Computed values

Task: estimate the DFT-LDA result for Sn5Se2Te3 (space group No. 166) (ε_[0001] = +1.2%, uniaxial).
Answer: volume per atom 29.0 Å^3/atom